First-principles data

| Formula | Symmetry | System | Method | Remark | Result |
|---|---|---|---|---|---|
| intermetallic NbW$_2$Al | Immm, No. 71 | - | r²SCAN | - | atomic volume 16.0 Å3/atom |
| titanium tantalum antimonide (Ti$_5$TaSb$_2$) | P$\bar{4}$m2, No. 115 | neutral Sb vacancy (V$_{\mathrm{Sb}}$), 32-atom supercell | r²SCAN | - | average DOS within approximately ±0.4 eV of the Fermi level 1.133 states/eV per atom |
| intermetallic ZrCu$_2$Sn | P6$_3$/mmc, No. 194 | - | r²SCAN | - | unit-cell edge length a 4.294 Å; unit-cell parameter c 8.435 Å; density 8.309 g cm⁻³; mean nearest-neighbour (NN) spacing 2.590 Å; smallest interatomic separation 2.481 Å |
| ordered Ga$_{0.2}$Al$_{0.8}$N | I$\bar{4}$, No. 82 | (100) facet, 3.5 Å thick film | HSE | - | calculated band gap E$_g$ 1.61 eV |
| barium scandium gold selenide (BaScAuSe$_3$) | P2$_1$/m, No. 11 | - | GGA-PBEsol | - | calculated band gap E$_g$ 0.19 eV |
| strontium iron nickel oxide (Sr$_2$FeNiO$_6$) | Fm$\bar{3}$m, No. 225 | - | vdW-DF | doubtful | spin polarization around the Fermi energy -23.42 % |
| Ag2HgSnS3Te | Cm | neutral Te vacancy, 32-atom cell | r2SCAN50 | - | calculated max. energy gap near E$_F$ 3.274 eV; calculated E$_{gap}$ (HOMO-LUMO) 3.274 eV |
| BaMg2Ga6 | Immm | (100) surface, 6.5 Å film | r²SCAN | - | surface energy 0.82 J m⁻² |
| titanium vanadium oxide (Ti$_2$VO$_4$) | Fdd2, No. 43 | (100) facet, 4.7 Å thick film | r²SCAN | - | net magnetic moment μ 0.11 Bohr magnetons per atom |
| cesium silver arsenide (Cs$_3$Ag$_3$As$_2$) | R$\bar{3}$m, No. 166 | - | HSE | - | C$_{44}$ 8.25 GPa; Poisson's ratio (Voigt–Reuss–Hill average) 0.331; speed of sound (longitudinal, polycrystalline) 2.288 km s⁻¹; transverse wave speed c$_T$ in a polycrystalline solid 1.151 km s⁻¹; Θ$_D$ (elastic) 118.6 K |
| magnesium cobalt fluoride (MgCoF$_4$) | Cmmm, No. 65 | O atom occupying a F lattice site (O$_{\mathrm{F}}$) (next to 1 Co and 2 Mg), +1% equibiaxial strain parallel to (001), a {001} plane of the underlying tetragonal lattice, O doping level 6.25% | HLE16 | - | total magnetization of the cell 13 μ_B; largest atomic spin magnetic moment 2.832 μ_B |
| intermetallic PtAgCuAl$_3$ | Pmm2, No. 25 | Mn atom occupying a Cu lattice site (Mn$_{\mathrm{Cu}}$), 1 in every 4 substituted | HSE | - | average DOS within approximately ±0.4 eV of the Fermi level 0.357 states/eV per atom; spin polarization around the Fermi energy -4.34 %; total magnetization of the cell 3.84 μ_B; largest atomic spin magnetic moment 4.108 μ_B |
| intermetallic NiAl$_8$ | I4/mmm, No. 139 | neutral Ni antisite on the Al site (Ni$_{\mathrm{Al}}$) (next to 11 Al and 1 Ni), 27-atom supercell | r²SCAN | - | avg. 1NN radial relaxation around the defect (+ outward, − inward) -0.048 Å; displacement d$_{max}$ of the most displaced host atom 0.154 Å |
| intermetallic Pt$_4$Pd$_5$Zn | Pmmm, No. 47 | - | PET-MAD-S 1.6 (machine-learned potential) | without LO-TO splitting | highest phonon wavenumber at q = 0 (without LO–TO splitting) 204 cm^-1 |
| intermetallic BaCuZn$_2$ | R3m, No. 160 | (11$\bar{2}$0) facet, 8.6 Å thick film | r²SCAN | - | workfunction 2.83 eV |
| intermetallic La$_2$Rh$_2$In$_3$ | C2/m, No. 12 | (100) facet, 14.1 Å thick film | r²SCAN | - | average DOS within approximately ±0.2 eV of the Fermi level 0.728 states/eV per atom |